Formula  Space group  Functional  Remark  Result
MoHf5Si4(201) surface  P4/m  r2SCAN  on (201), O nearest to Hf, H to Si  E_a(H2O* dissociation, r2SCAN) 0.12 eV; E_TS(H2O dissociation, r²SCAN) -0.996 eV
In7Pt2Sc  I4/mmm  r2SCAN  -  G 35 GPa; Young's modulus 93 GPa
SnIn6Ba(100) surface  P4/mmm  r2SCAN  -  γ_surf 0.42 J/m^2
GaCu3S4  Pmn2_1  r2SCAN  -  cell volume per atom 17.9 A^3/atom